## Ti2CrIr2CuGa2 (Fmm2)
PBEsol results
formation energy: -0.5 eV/atom

## lutetium scandate (R3m)
SevenNet-l3i5+D3(BJ) (machine-learned potential) results
shear modulus (Hill average): 60.84 GPa
Young's modulus (Hill average): 162.2 GPa
elastic constant C11: 261.6 GPa
elastic constant C12: 146.2 GPa
elastic constant C13: 113.9 GPa
elastic constant C33: 204.9 GPa

## SnPb3SSe3 (I4mm)
BLYP results
electron effective mass: 0.76 m_e

## Cr6AgSe8 (R-3)
PBEsol results
volume: 17 Å³/atom

## Au3AsSeS2 (Cm)
rev-vdW-DF2 results
volume: 23 Å³/atom

## Ba3Mg6Pt3Ag2Au (Fmm2), under biaxial strain of -1.5% in the (010) plane
r2SCAN results
lattice constant a: 6.189 Å
lattice constant b: 19.18 Å
lattice constant c: 12.11 Å
density: 7.188 g/cm³
mean distance to the nearest neighbour: 2.845 Å
shortest distance from Au to its first shell of neighbours: 2.790 Å

## NiPtF6 (P312)
PBEsol results
formation energy: -1.5 eV/atom

## O3-lithium chromium oxide, +0.8% [0001] uniaxial strain
PBEsol results
remark: not the ground state; doubtful
hole mass (harmonic mean over directions): 3.642 m_e

## selenium disulfide (P-3m1)
mTASK results
calculated band gap: 1.1 eV

## Ti2TaMoC3 (P-1), ordered P-1 structure with 80% unlike-atom pairs
HSE06 results
remark: doubtful: it includes the strain energy of another functional's geometry
formation energy: -0.7 eV/atom

## Ti3SbO2 (P-3m1), at a pressure of 3 GPa
r2SCAN results
volume: 13 Å³/atom

## Sr4N4ClF (C2)
SevenNet-l3i5 (machine-learned potential) results
volume: 20 Å³/atom

## C7H12Cl6N6O6 (C2), at a pressure of 1 GPa
HSE06+D3(BJ) results
calculated band gap: 5.5 eV

## MgBeSi2As4 (I-4), -3% biaxial strain in the (001) plane
HSE06 results
volume: 20 Å³/atom

## Cu2Ni (P-3m1)
vdW-DF2 results
density of states within about 0.2 eV of the Fermi level: 0.657 states/eV per atom
mean Fermi velocity: 4.483 10⁵ m/s

## CdNiO2 (Pmmm), on the lattice of MgNiO2
WC results
density of states within about 0.4 eV of the Fermi level: 0.277 states/eV per atom
largest spin moment on one atom: 1.304 μB

## carbon disulphide (Cmce)
DD-r²SCANH results
calculated band gap: 5.8 eV

## Pt5Ru (Cmmm)
PBEsol results
formation energy: 0.0 eV/atom

## Ca4CoNi3Ga8 (Cm)
HSEsol results
density of states within about 0.4 eV of the Fermi level: 0.396 states/eV per atom

## In2FeCo9N3 (P-3m1)
PBEsol+SOC results
density of states within about 0.4 eV of the Fermi level: 0.807 states/eV per atom
largest spin moment on one atom: 3.092 μB
largest orbital moment on one atom, in size: 0.067 μB

## SrPdF6 (R-3m)
PBEsol+DMFT results
largest lasting moment of a d shell in the paramagnet: 0.065 μB
largest instantaneous moment of a d shell: 1.012 μB

## CaMgZn2Se4 (Imm2)
LDA results
remark: doubtful: it includes the strain energy of another functional's geometry
energy relative to the Amm2 order: 5.220 meV/atom

## CaOsN3 (Cmcm)
HSE06 results
remark: doubtful: it includes the strain energy of another functional's geometry
formation energy: 0.0 eV/atom

## Ba2SnBi5 (I4mm)
PET-OMat-S (machine-learned potential) results
remark: without LO-TO splitting
highest zone-center phonon: 104 cm-1

## Hg2Be2S3Te (P4mm)
r²SCAN-L results
remark: doubtful: it includes the strain energy of another functional's geometry
formation energy: -0.2 eV/atom

## LaCu4Sn2 (I4/mcm)
PBEsol results
density of states within about 0.4 eV of the Fermi level: 0.291 states/eV per atom
shear modulus (Hill average): 40.56 GPa
Young's modulus (Hill average): 107.7 GPa
elastic constant C11: 165.9 GPa
elastic constant C12: 69.86 GPa
elastic constant C13: 59.14 GPa

## TmZnIn (P6_3/mmc)
MACE-MPA-0 (machine-learned potential) results
shear modulus (Hill average): 41.36 GPa
Young's modulus (Hill average): 99.64 GPa
elastic constant C11: 123.5 GPa
elastic constant C12: 33.15 GPa
elastic constant C13: 31.75 GPa
elastic constant C33: 77.56 GPa

## cubic rubidium cadmium trifluoride (Pm-3m)
r2SCAN results
volume: 17 Å³/atom

## CuAgB2Se4 (I-4), under biaxial strain of +1% in the (001) plane
PBEsol results
volume: 18 Å³/atom

## Ni3N2 (R-3c)
PET-OMat-S (machine-learned potential) results
formation energy: 0.4 eV/atom

## TiMn (P4/nmm)
PBEsol results
remark: without LO-TO splitting
highest zone-center phonon: 315 cm-1

## TiNbNi2Al4 (Pmm2)
HSE06 results
volume: 14 Å³/atom